Within PBEsol, Ag2HgSnSe3Te (Cm) is found to have a bulk elastic modulus of 49 GPa.
CdLi<sub>2</sub>O<sub>4</sub>Pb (P2/m, no. 10) was studied in PBEsol (remark: doubtful: it relaxed to a cell whose proportions differ from the given one's by over 8%), where its Debye temperature Θ<sub>D</sub> from the average sound velocity equals 322.9 K.
Within evGW0@r2SCAN, GeN<sub>8</sub>Si<sub>2</sub>Ti<sub>3</sub> (Cm, no. 8) (at 10 GPa) is found to have a calculated minimum direct band gap of 2.308 eV.
Within HISS, FeCo3Au3 (Cm) is found to have a near-Fermi-level density of states (DOS, window half-width ≈ 0.2 eV) of 0.260 states/eV per atom, a degree of spin polarisation around E<sub>F</sub> of -25.87 % and a maximum spin magnetic moment on a single atom of 3.383 μB.
Within PBEsol, NbO<sub>6</sub>Pb<sub>2</sub>Y (C2/m, no. 12) is found to have a lowest photon energy hν with α ≥ 10 μm⁻¹ of 3.135 eV, a 589 nm reflectivity of 24.11 %, a real part of the complex refractive index at 589 nm of 2.930, an imaginary refractive index (589 nm) of 0.012, a real part of the complex refractive index at 193 nm of 2.004 and an imaginary refractive index (193 nm) of 1.786.
Within r²SCAN, WMo2Ru2 (I4mm) is found to have a crystal density of 12.60 g/cm3, a mean NN distance of 2.620 Å, an a-axis length of 3.117 Å, a unit cell dimension c of 15.68 Å and a mean distance d<sub>avg</sub> of the 14 nearest atoms from the Ru site of 2.905 Å.
Within PET-OMAD-S (machine-learned potential), Pb<sub>4</sub>S<sub>3</sub>Se<sub>2</sub>Zn (I4/mmm, no. 139) is found to have an isotropic shear modulus μ (Hill approximation) of 12.40 GPa, a Hill-averaged Young's modulus of 33.50 GPa, a single-crystal elastic constant C11 of 71.94 GPa, a single-crystal elastic constant C12 of 41.72 GPa, a single-crystal elastic constant C13 of 7.37 GPa and a single-crystal elastic constant C33 of 81.27 GPa.
Within PBEsol, PbTe<sub>6</sub>Zn<sub>5</sub> (P3m1, no. 156) is found to have a reciprocal of the direction-averaged inverse hole effective mass of 0.318 mₑ.
Within BLYP, Hf<sub>2</sub>InO<sub>7</sub>Y (Imma, no. 74) is found to have a calculated bandgap of 1.2 eV.
Within LDA, Mo<sub>3</sub>N<sub>5</sub>W<sub>2</sub> (P-6m2, no. 187) is found to have a near-Fermi-level density of states (DOS, window half-width ≈ 0.2 eV) of 0.591 states/eV per atom.
AgC<sub>6</sub>F<sub>5</sub> (Cmcm, no. 63) was studied in GLLB-SC, where its reciprocal of the direction-averaged inverse hole effective mass equals 1.125 mₑ.
Within PBEsol, Cu<sub>4</sub>Fe<sub>2</sub>S<sub>3</sub>Se (Cm, no. 8) (on the lattice of Fe2Pd4SeS3) is found to have a near-Fermi-level density of states (DOS, window half-width ≈ 0.2 eV) of 0.558 states/eV per atom.
Within SevenNet-l3i5 (machine-learned potential), Co<sub>2</sub>Lu<sub>4</sub>NiZn (R-3m, no. 166) (on the lattice of Sc4Co2NiZn) is found to have a single-crystal elastic constant C44 of 41.58 GPa, a Poisson's ratio (Voigt–Reuss–Hill average) of 0.397, a polycrystalline P-wave velocity of 4.115 km/s, a polycrystalline transverse sound velocity of 1.702 km/s and a Debye temperature Θ<sub>D</sub> from the average sound velocity of 226.1 K.
Within HSE06, PdTa<sub>3</sub> (Cmmm, no. 65) (at 8 GPa) is found to have a bulk elastic modulus of 240 GPa.
Within PBEsol, CdK<sub>2</sub>Sb<sub>2</sub>Sr (P-4m2, no. 115) (on the lattice of Rb2SrCdSb2) is found to have a m<sub>e</sub>* of 0.10 mₑ.
Within r²SCAN, Pb2SeTe (Fd-3m) is found to have an atomic volume of 32 A^3/atom.
C<sub>8</sub>Nb<sub>3</sub>Si<sub>5</sub> (P3m1, no. 156) (at 6 GPa) was studied in r²SCAN, where its atomic volume equals 12 A^3/atom.
Sr3WO6 (C2/m) (+2% biaxial strain in the (010) plane) was studied in PBEsol, where its m<sub>e</sub>* equals 0.93 mₑ.
AlAu<sub>2</sub>Zr (P6<sub>3</sub>/mmc, no. 194) (-0.8% biaxial strain in the (0001) plane) was studied in LDA, where its near-Fermi-level density of states (DOS, window half-width ≈ 0.2 eV) equals 0.522 states/eV per atom, its E<sub>strained</sub> − E<sub>unstrained</sub> equals 2.001 meV atom⁻¹ and its average in-plane stress (tensile positive) equals -2.250 GPa.
Within TM, Al<sub>3</sub>As<sub>4</sub>Ga<sub>4</sub>Sb<sub>3</sub> (Imm2, no. 44) is found to have a reciprocal of the direction-averaged inverse hole effective mass of 0.143 mₑ.
Within PBEsol, PbS<sub>2</sub> (P4/nmm, no. 129) (on the lattice of NpS2) is found to have a calculated bandgap of 0.0 eV.
Cs2TlAlCl6 (Fm-3m) (+1.5% biaxial strain in the (111) plane) was studied in HSE06+BSE, where its binding energy of the first direct exciton equals 0.945 eV and its refractive index at λ = 589 nm from the Bethe–Salpeter equation equals 1.948.
NiO<sub>4</sub>Sr<sub>3</sub> (R-3c, no. 167) (on the lattice of Ba3NiO4) was studied in r²SCAN, where its net magnetization equals 0.2 μB per atom.
Ba<sub>6</sub>Bi<sub>3</sub>S<sub>2</sub> (I4/mmm, no. 139) was studied in r2SCAN+rVV10, where its formation energy equals -1.5 eV per atom.